At the r2SCAN level, CuNbO3 [C2/m] shows a heat of formation of -2.14 eV/atom.